DFT results

Within r2SCAN+rVV10, the reaction O-[C3H9Si]* + AlHMe2 → O-AlHMe* + [C3H9Si]Me (AlHMe2 = hydridodimethylaluminium) at a full inhibitor layer of (dimethylamino)trimethylsilane (bound by SiMe3(NMe2) + H* → SiC3H9* + C2H7N; 0.7 per nm²) on methylated amorphous SiO2 as a model for SiOCH, with 2.8 Si–CH3 nm⁻² and 1.4 OH nm⁻² (cell footprint 1.45 nm²) (remark: one patch of a glass that a learned potential made; the slab may have a lower form) is found to have a reacting Si-C distance at the transition state of 2.54 Å, a reacting Al-O distance at the transition state of 1.82 Å, a reacting Si-O distance at the transition state of 1.97 Å and a reacting Al-C distance at the transition state of 2.02 Å.
The reaction O-[C3H9Si]* + InMe3 → O-InMe2* + [C3H9Si]Me (InMe3 = trimethylindium) at a full inhibitor layer of (dimethylamino)trimethylsilane (bound by SiMe3(NMe2) + H* → SiC3H9* + C2H7N; 2.5 per nm²), less one molecule per cell, on amorphous HfO2 with 6.7×10¹⁴ OH/cm² (cell footprint 1.19 nm²) was studied in r2SCAN+rVV10 (remark: one patch of a glass that a learned potential made), where its reacting Si-C distance at the transition state equals 2.26 Å, its reacting In-O distance at the transition state equals 2.20 Å, its reacting Si-O distance at the transition state equals 1.88 Å and its reacting In-C distance at the transition state equals 2.36 Å.